Simulation summary

isolated slab with 5 metal-atom layers built from bulk P42/nmc ZrO2 in the (001) orientation, orientation given in the axes of a 3.6 × 3.6 × 5.2 Å cell, both faces clean | one-shot HSE06 on r2SCAN+rVV10 orbitals and geometries (remark: not checked against measurements) | surface energy per unit area (mean of both faces): 1.26 J m⁻² | relative energy with the bulk monoclinic (P21/c) phase set to zero: 504.1 meV per cation | bulk energy difference ΔE, parent phase minus monoclinic (P21/c) phase: 96.6 meV per cation
bare W(100), one impact of a neutral 8 eV He atom, incident along the normal, on a line that passes 0.53 Å from W at the top and 1.73 Å from W 1.5 Å below the top, slab at 0 K, depths below the host's highest atom, negative above it | r2SCAN molecular dynamics (remark: one trajectory, not a mean) | E_kin of the slab at 0.7 fs: 0.00 eV | E_kin of the slab at 4 fs: 0.00 eV | E_kin of the slab at 7.3 fs: 0.00 eV | E_kin of the slab at 10.7 fs: 0.00 eV | E_kin of the slab at 13.8 fs: 0.08 eV | E_kin of the slab at 16.5 fs: 0.37 eV
2H-MoSe2 (P63/mmc) with V on 12.5% of the Mo sites (2.0×10²¹ cm⁻³), bulk layered crystal, periodic array of neutral dopants, at the undoped r2SCAN+rVV10 lattice, no spin-orbit coupling | LAK on r2SCAN+rVV10 geometries (remark: the same calculation in HSE06 missed its lab check) | plasma effective mass of holes (undoped host, rigid bands, same carrier density): 1.05 m0 | unscreened plasmon energy of the undoped host at matched hole density in the rigid-band approximation (RBA): 1.63 eV
hydroxylated monoclinic HfO2(-111), with 2.3 terminal OH and 2.3 bridging OH per nm², Hf atom (in C7H11HfN; bonded to N and 5 C, and to 4 O of the surface) of the adsorbed product of the step O-H* + O-Hf(C5H5)(NMe2)2* → (O)2Hf(C5H5)(NMe2)* + HNMe2 (earlier: HfCp(NMe2)3 binds at O-H and loses NMe2 as HNMe2), coverage 0.76 per nm² | r2SCAN ΔSCF on r2SCAN+rVV10 geometries (remark: not checked against measurements; the product may have lower forms; less sure for a transition metal in a compound) | shift in Hf 4f7/2 binding energy from that of Hf bound to 3 N and 5 C in tris(dimethylamido)cyclopentadienylhafnium vapour: 0.39 eV | initial-state part of the Hf 4f7/2 shift (relative to Hf bonded to 3 N and 5 C in gaseous HfCp(NMe2)3): 1.19 eV | final-state (screening) part of the Hf 4f7/2 shift (relative to Hf bonded to 3 N and 5 C in gaseous HfCp(NMe2)3): -0.80 eV
AlI3* → AlI2* + I* on Al/Co-terminated CoAl(110) | harmonic transition-state theory on rev-vdW-DF2 (remark: this method missed its lab check on barriers; an adsorbate has partly split; it probably has a faster way to split) | log10 of the forward rate coefficient in s⁻¹ at 200 °C: 11.1 | log10 of the forward rate coefficient in s⁻¹ at 300 °C: 11.3 | log10 of the forward rate coefficient in s⁻¹ at 400 °C: 11.5
amorphous In-Ga-Zn oxide (In:Ga:Zn = 2:1:3), In atom (neighbours O at 2.09, 2.11, 2.11, 2.14 and 2.22 Å; nearest metal Zn at 3.15 Å; 2.44 Å from the defect) at an O vacancy (charge +1; the missing O was bonded to 2 In, 1 Ga and 1 Zn; nearest metals In at 2.4 Å, In at 2.4 Å, Zn at 2.5 Å, Ga at 2.7 Å and Ga at 3.2 Å) | r²SCAN (remark: not checked against measurements; a learned potential made the glass; it may ionize in a larger cell; this method's Ga and In couplings were 30 to 70% too small in two measured radicals; the isotropic part lacks core polarization; this form is never the stable one in HSE06) | Fermi contact term for ¹¹⁵In: 180 MHz | principal ¹¹⁵In hyperfine coupling constant of least magnitude: 176 MHz | ¹¹⁵In A-tensor principal value (middle by absolute value): 176 MHz | ¹¹⁵In HFCC (largest-magnitude principal component): 188 MHz
amorphous oxide with a metal composition of In:Ga:Zn = 1:2:1, O atom (bonded to 1 In, 1 Ga and 1 Zn; 3.54 Å from the defect) at interstitial H (charge +1; as a hydroxyl; nearest metals Zn at 2.5 Å, Zn at 2.5 Å, Zn at 2.5 Å, Ga at 3.2 Å and Ga at 3.2 Å) | r²SCAN (remark: not checked against measurements; a learned potential made the glass; without the cell's charged background, about 0.2 eV higher per unit of positive charge; with the core hole its sign may differ) | initial-state oxygen 1s core-electron binding energy minus its mean value in the film without defects: 0.22 eV | initial-state ΔBE(O 1s) vs. the same atom without the defect: 0.09 eV
gas-phase dissociation RhH(chd)⁺ (rearranged) → RhH⁺ + chd, chd: 1,3-cyclohexadiene | ωB97M-V//ωB97X-D3(BJ) (remark: not checked against measurements; far from the other functionals) | dissociation energy D_0: 3.82 eV
interstitial N at the (211) twin boundary in θ-CuAl2, area per solute atom of 0.74 nm² | PBEsol (remark: not checked against measurements) | E_seg at the most stable site, relative to a bulk CuAl2 interstitial site (negative = bound): -0.24 eV
L12 NbRh3 | r2SCAN + Boltzmann transport with electron-phonon scattering (remark: this method missed its lab check on Hall coefficients for a constant mean free path) | ordinary Hall coefficient R_0 in the weak-field limit at 295 K (negative for electron-like carriers): 3.82 ×10⁻¹⁰ m³/C | lattice-scattering-limited Hall mobility at 295 K: 45 cm2/V·s
(101) face of alpha-cristobalite SiO2 carrying 4.9 hydroxyls per square nanometre as single silanols, N atom (in C9H17HfN2O3; bonded to 2 C and Hf; accepting an H bond from O; one of 2 alike) of the adsorbed product of the step O-Hf(C5H5)(NMe2)2* + O3 → O-Hf(NMe2)2(C5H5O3)* (earlier: HfCp(NMe2)3 binds at O-H and loses NMe2 as HNMe2), coverage = 0.61/nm2 | PBEsol ΔSCF on r2SCAN+rVV10 geometries (remark: its lab check passed, but had no case like this; the product may have lower forms) | N 1s core-electron binding energy (CEBE) from the adsorbate-free substrate's vacuum level on a scale anchored to one measured line: 403.67 eV
SrCu4As2 (space group R-3m), r2SCAN-optimized geometry | HSE06 + Boltzmann transport with a constant mean free path (remark: not checked against measurements) | transverse orbital magnetoresistance Δρ/ρ at Bλ = 100 T nm (averaged over three axes): 1.3 % | transverse orbital magnetoresistance Δρ/ρ at Bλ = 1000 T nm (averaged over three axes): 51 % | relative resistivity change from orbital motion in a longitudinal magnetic field, averaged over three axes at Bℓ = 100 T nm: 0.53 % | relative resistivity change from orbital motion in a longitudinal magnetic field, averaged over three axes at Bℓ = 1000 T nm: 17 %
free pair of neutral arsenic and niobium atoms, CM-frame energies, classical scattering off the repulsive wall of the lowest electronic state found | scalar-relativistic CCSD(T) (remark: not checked against measurements) | cross section for momentum transfer at an energy of 100 eV: 4.51 Å² | cross section for momentum transfer at an energy of 300 eV: 2.79 Å² | cross section for momentum transfer at an energy of 1000 eV: 1.48 Å² | cross section for momentum transfer at an energy of 3000 eV: 0.797 Å²
free pair of neutral zinc and indium atoms, lowest unrestricted SCF solution located | scalar-relativistic r2SCAN | ⟨S²⟩(R = 0.7 Å): 0.76 | ⟨S²⟩(R = 0.8 Å): 0.76 | ⟨S²⟩(R = 0.9 Å): 0.76 | ⟨S²⟩(R = 1 Å): 3.75 | ⟨S²⟩(R = 1.1 Å): 3.76 | ⟨S²⟩(R = 1.2 Å): 3.76
ZrPdSi (space group Pnma), r2SCAN cell and atomic positions, with c > a > b | PBEsol | specific Sharvin conductance, (111) plane: 0.0602 ×10¹⁵ S/m²
hexagonal wurtzite Al0.75Y0.25N(0001) slab between the Ta-terminated (111) surfaces of two TaN electrodes shorted together, 8 cation layers thick, ordered alloy with minority cations in zigzag chains, rock-salt TaN strained to match the film, abrupt interfaces, single domain | r2SCAN+rVV10 (remark: this method missed its lab check; the electrode is strained by up to 7.8%; an electrode reconstructed; includes any change in the interface's bonding) | switching-induced shift of the electron injection barrier (P away from minus toward the electrode): -0.39 eV | thick-film-scaled change in the interfacial barrier E_C − E_F on ferroelectric switching (P away from minus toward the electrode): -0.38 eV | λ_eff: -0.015 Å
beta-Si3N4 (space group P63/m), interstitial Hf atom (Hf_i), in the most stable geometry along its diffusion pathway | PBEsol (remark: not checked against measurements) | defect relaxation volume in charge state +2 at E_F = E_VBM: 4.6 Å³ | relaxation volume at charge +2, Fermi level at the bottom of the conduction band: 8.8 Å³
CO2 adsorbed on hydroxylated α-Al2O3(0001), with 15.3 bridging OH per nm², coverage 0.73 per nm², intact | rev-vdW-DF2//r2SCAN+rVV10 (remark: not checked against measurements) | E_ad (negative values indicate attraction to the surface): -0.34 eV
oxidation of the In–As bond in the InAs cluster model InCl2(H2O)-AsH2 by Br2 in aqueous solution, one-step oxidation, [etchant] = 1 M, 3 extra explicit H2O | ωB97M-V/C-PCM//B3LYP-D4 (remark: this method missed its lab check; no saddle was found, so a constrained structure stands in for it; in ωB97M-V/SMD it lies below a neighboring minimum, so is no barrier from that side; includes the metal's uptake of water; the metal may hold too few waters) | G(TS) − G(separated reactants) at 25 °C for forming In-Br and As-Br while breaking In-As and Br-Br: 13.0 kJ/mol
a free-standing (101) film of 6 cation layers cut from rutile (P42/mnm) TiO2, 2×1 cell, with 2 × (O added as a peroxide) on each face per 50 Å² cell | r2SCAN+rVV10 (remark: the same calculation in HSE06 missed its lab check; the k-mesh can miss a band edge) | bulk-referenced ionization potential (average of the two surfaces): 7.37 eV
clean distorted cubic TaN(100) surface with an adsorbed W_5 cluster | PBEsol (remark: a soft, vacancy-free slab, unlike the real crystal; the same calculation in r2SCAN+rVV10 missed its lab check; reactions weren't searched for, so a lower one may exist) | energy difference E(surface bonds broken) − E(lowest intact form): -0.83 eV
Si2H6* + Cl* -> SiH3SiH2* + HCl* step on the Si-terminated tetragonal WSi2(112) slab | harmonic transition-state theory on rev-vdW-DF2 (remark: this method missed its lab check on barriers; a lower path, on which other bonds change too, may exist) | log10 of the forward rate constant in s⁻¹ at 200 °C, per site at unit coverages: -2.0 | log10 of the forward rate constant in s⁻¹ at 300 °C, per site at unit coverages: 0.4 | log10 of the forward rate constant in s⁻¹ at 400 °C, per site at unit coverages: 2.1 | log10(k_rev/s⁻¹) at 300 °C, per site at unit coverages: 5.1
amorphous oxide with a metal composition of In:Ga:Zn = 5:1:6, In atom (neighbours O at 2.12, 2.18, 2.24, 2.26 and 2.30 Å; H at 1.85 Å; nearest metal In at 3.09 Å; 1.85 Å from the defect) at an O vacancy holding one H (charge +1; as H on metal; the missing O was bonded to 3 In; nearest metals In at 2.1 Å, In at 2.3 Å, In at 2.6 Å, In at 2.9 Å and In at 3.3 Å) | LAK on r2SCAN geometries (remark: such values missed their lab check, which had only other elements; a learned potential made the glass) | ¹¹⁵In quadrupolar coupling constant C_Q: 196 MHz | EFG asymmetry parameter η: 0.22
alpha-Ga2O3 (space group R-3c), Hf substitutional on Ga (HfGa), charge state +1, free-carrier scattering neglected, defect concentration 1 × 10²⁰ cm⁻³, directionally averaged | HSE06 (partly with r2SCAN force constants) + T-matrix and Boltzmann transport (remark: the same calculation in r2SCAN missed its lab check on dopants that give free carriers; the defect's scattering is probably a little low) | κ_ph at T = 200 K: 19.7 W/(m K) | κ_ph at T = 400 K: 9.48 W/(m K) | κ_ph at T = 600 K: 6.45 W/(m K)
[NbF4(OH)(H2O)] in aqueous solution, S = 0 state in a distorted octahedral environment | B3LYP-D4/C-PCM with no outer waters | largest harmonic wavenumber: 3808 cm-1
gas-phase dissociative ionization e⁻ + 2-C5F8 → CF3CCCF2 + CF3⁺ + 2 e⁻, parent molecule: octafluoro-2-pentyne | PBE0-D3(BJ)//ωB97X-D3(BJ) | minimum energy thermochemically required for the reaction at 0 K: 12.32 eV
amorphous oxide with a metal composition of In:Ga:Zn = 1:3:6, Zn atom (bonded to 4 O; 3.42 Å from the defect) at interstitial H (charge -1; as a hydroxyl; nearest metals Zn at 2.4 Å, Ga at 2.4 Å, Zn at 2.6 Å, Ga at 2.9 Å and Zn at 3.2 Å) | LAK on r2SCAN geometries (remark: such values missed their lab check; a learned potential made the glass; it may ionize in a larger cell; metals trap two of the electrons, and in HSE06 such forms are almost never as stable as charge +1; the sign means little, as η is near 1) | nuclear quadrupole coupling constant C_Q of ⁶⁷Zn: -19.5 MHz
GaN (space group P63mc), intrinsic I_2 fault on the (0001) plane, ε_∥ = +2% (biaxial, in-plane, tension positive), repeat distance 51 Å | r²SCAN (remark: not checked against measurements) | calculated narrowing of the energy gap E_g: 0.060 eV | ΔE_v relative to the perfect crystal: 0.015 eV | conduction band offset relative to the perfect crystal (positive upward): -0.045 eV
H-terminated Si(100)-(2×1) (one H per dimer atom), band of the symmetric C-H stretch of CH3 bonded to C (one mode per cell) at the reacting site after the step Si-H* + Si(nPr)(OMe)3 → Si-Si(nPr)(OMe)2* + MeOH, 1.2 nm² per periodic cell | r2SCAN+rVV10 (remark: not checked against measurements; this method's intensities are noisy on Si and Ge, and weak ones by twofold or more; the product may have lower forms) | integrated IR absorption intensity per cell, polarised along the surface normal: 13 km/mol
gaseous TiCl3(NC4H8), name: trichloro(pyrrolidino)titanium | ωB97M-V//ωB97X-D3(BJ) | energy change on structural relaxation of the anion after vertical electron attachment: -0.56 eV
adsorbed cyclic CH2CH2CH2CH2CH2CH2 on the TiN(100) surface exposing both N and Ti | r2SCAN+rVV10//rev-vdW-DF2 (remark: the same calculation in rev-vdW-DF2 missed its lab check on binding energies) | harmonic Gibbs free energy of adsorption at 10 Pa and 200 °C: 0.53 eV | harmonic Gibbs free energy of adsorption at 10 Pa and 300 °C: 0.75 eV | harmonic Gibbs free energy of adsorption at 10 Pa and 400 °C: 0.97 eV
reaction Ir(MeCp)(cod)* + O* → Ir(cod)* + cyclo[C(CH3)(O)CHCHCHCH]* on Ir(211) precovered with 7.7 O per nm², 1.82 nm² cell, cod: 1,5-cyclooctadiene | r2SCAN+rVV10//rev-vdW-DF2 (remark: the same calculation in rev-vdW-DF2 missed its lab check on clean surfaces' barriers; an adsorbed state may be short-lived; the path may rise further; the barrier may be too low, as DFT didn't follow the whole path; only an estimate, as no saddle converged) | reaction barrier referenced to the separately adsorbed reactants: 1.90 eV